Q: What does DFT-r2SCAN give for Sc8CTe4Se3 [R-3m]?
A: The mean Bader atomic volume of scandium is 11.7 Å^3, the mean Bader atomic volume of carbon is 21.3 Å^3, the mean Bader atomic volume of tellurium is 36.5 Å^3 and the mean Bader atomic volume of selenium is 29.4 Å^3.

Q: What does DFT-r2SCAN give for K3VO2S2 [P21/c, no. 14]?
A: The mean Bader atomic volume of potassium is 21.5 Å^3, the mean Bader atomic volume of vanadium is 8.8 Å^3, the mean Bader atomic volume of oxygen is 19.3 Å^3 and the mean Bader atomic volume of sulfur is 39.2 Å^3.